Calculations on the reaction SiH3* + H* → SiH2* + H2(g) (elimination from an adsorbed fragment; the group's H leaves with the other site's H, and its Si atom bonds to that site) at neighbouring atoms of two dimers in one row (Si-SiH3 and Si-H) on 2×1-reconstructed Si(001), otherwise H-terminated (A = 2.36 nm² per surface cell) with transition-state theory on r2SCAN+rVV10 (remark: not checked against measurements) yield a log10 of the rate constant in s⁻¹ at 400 °C of -10.1, a log10 of the rate constant in s⁻¹ at 600 °C of -4.9, a log10 of the rate constant in s⁻¹ at 800 °C of -1.6 and a log10 of the rate constant in s⁻¹ at 1000 °C of 0.7. Calculations on Be_Ta in a-TaN (avg. over sites) with PBEsol on r2SCAN geometries (remark: not checked against measurements; a learned potential made the glass; some hops don't start from their lowest state; some hops end in hardly any well; sites were chosen for an easy hop of the host's atom) yield a barrier to jump into a neighbouring Ta vacancy of 0.86 eV. Calculations on MoO2Cl2 surface species on an MoSi2(112) slab (tetragonal, Si-terminated) with rev-vdW-DF2 (remark: some starts fell apart, so it may be short-lived) yield a d_min(Mo_ads-Mo_surf) of 2.47 Å, a nearest-neighbour Mo_ads–Si_surf distance of 2.70 Å, a nearest-neighbour O_ads–Si_surf distance of 1.66 Å, a max. Mo-Cl bond length (adsorbate) of 2.39 Å and a max. Mo-O bond length (adsorbate) of 1.97 Å. With rev-vdW-DF2, we obtain for the reaction AlH3(N(CH3)3)* → AlH2(N(CH3)3)* + H* on Al/Ni-terminated NiAl(110) precovered with 1.8 (Cp) per nm² (in-plane cell area 1.64 nm²) (remark: this method missed its lab check on clean surfaces' barriers; the clean surface's cell may differ in width) a ΔE_TS relative to the clean surface (gas-phase reference for both) of 0.18 eV. With scalar-relativistic r2SCAN, we obtain for an isolated pair of neutral Mg and Re atoms (lowest electronic state found, relative to the separate atoms) (remark: not checked against measurements; lacks spin-orbit coupling, which matters here) a pair interaction energy at an interatomic distance of 2.6 Å of -0.291 eV. With DD-r2SCAN, we obtain for Au on Ga's site in InGaZnO4 (P2/m) (with its cations ordered, in its lowest form at each charge) (remark: the supercell may bias an open shell's anisotropy; not checked against measurements) a gradient of formation energy against tensile biaxial strain, (001) plane, charge -1, p-type limit (E_F at VBM) of -215 meV/% and a dE^f/dε under [100] uniaxial tension, charge state -1, E_F = E_V of -23 meV/%. Calculations on the gas-phase reaction Si(OCH3)3(CH2CH2CH3) + Si(OH)2(OSiH3)2 → Si(OCH3)2(CH2CH2CH3)(OSi(OH)(OSiH3)2) + CH3OH (second reactant: a molecular model of a geminal silanol; surface modeled: silica) with PBE0-D3(BJ)//ωB97X-D3(BJ) (remark: not checked against measurements) yield a ΔH‡(298 K) relative to separated reactants on the singlet surface of 52.1 kJ mol⁻¹. With PBEsol, we obtain for Mn_2 cluster on bare TaN(100) with a distorted cubic structure of the substrate (remark: a soft, vacancy-free slab, unlike the real crystal; the same calculation in r2SCAN+rVV10 missed its lab check; reactions weren't searched for, so a lower one may exist) a relative energy of the surface-bond-cleaving geometry versus the lowest-lying intact geometry of -0.47 eV. Calculations on SiF4 adsorbed on Ni/Si-terminated NiSi(010) (axes b < a < c) with rev-vdW-DF2 yield a change in zero-point energy upon adsorption of 0.02 eV, a net Bader charge of the adsorbate of -0.06 e, a ΔΦ_ads at an area of 1.16 nm² per adsorbate of -0.01 eV and a top harmonic vibrational frequency of the adsorbed species of 981 cm-1. With ωB97M-V//ωB97X-D3(BJ), we obtain for gaseous TaCl2Br⁻ (anion of: bromodichlorotantalum) a spin multiplicity of the ground state of 4. With CCSD(T)//ωB97X-D3(BJ), we obtain for electron-impact dissociative attachment of LaCl3(NH3) gas forming LaCl2(NH3) and Cl⁻ (remark: not checked against measurements) a thermochemical threshold at 0 K of 2.01 eV. Calculations on antipolar orthorhombic (Pbca) Hf0.5Zr0.5O2 with Fe on 18.8% of the cation sites and compensating vacancies on 4.69% of the O sites (stress-free, one quasi-random Hf13Zr13Fe6O61 cell) with HSE06 on r2SCAN+rVV10 geometries (remark: not checked against measurements) yield a computed band gap (counting any defect levels) of 3.37 eV. Calculations on an isolated pair of neutral Ga and Ru atoms (lowest electronic state found, head-on collision, by centre-of-mass energy) with scalar-relativistic r2SCAN (remark: not checked against measurements) yield a minimum internuclear distance at a collision energy of 1000 eV of 0.615 Å and a minimum internuclear distance at a collision energy of 3000 eV of 0.4433 Å. With r2SCAN, we obtain for N at the asymmetric 35.4° grain boundary (1 -4 1)/(-11 -4 5) (Σ27) in L12 Al3Sc (lowest-lying configuration found, 1.88 solute atoms nm⁻²) (remark: not checked against measurements; the solute changed the boundary's structure; a lower structure may exist) a total segregation energy divided by the number of solute atoms (from the most stable site in bulk Al3Sc, negative if bound) of -1.35 eV. With HSE06, we obtain for a H interstitial in zircon (ZrSiO4) (at the lowest point of the migration energy curve) (remark: not checked against measurements) a charge-state +1 relaxation volume, Fermi level pinned to the valence band edge of 1.9 Å3 and a defect relaxation volume in charge state +1 at E_F = E_CBM of 6.3 Å3. With r2SCAN-D4//ωB97X-D3(BJ), we obtain for the gas-phase dissociative electron attachment e⁻ + Ga(CH2tBu)Cl2 → GaCl2 + CH2tBu⁻ (remark: not checked against measurements) a thermochemical threshold at 0 K of 2.94 eV.